At the r2SCAN ΔSCF on r2SCAN+rVV10 geometries level, a surface Hf atom (bonded to 7 O and F; 5.5 Å below the adsorbate-free surface's top heavy atom) beside intact adsorbed AlMe3 on fluorinated monoclinic HfO2(-111), with 18.3 F per nm² (coverage 0.76 per nm²) (remark: its lab check passed, but had no case like this; the surface is metastable, as it has a lower form; partly dissociated, with a bond stretched by over 18%; its calibration, in a metal, may not carry over; at best metastable, as a reacted form is lower; a bond of the surface opens; less sure for a transition metal in a compound) shows a Hf 4f7/2 binding energy (referenced to the vacuum level of the adsorbate-free surface, calibrated to one measured line) of 23.84 eV.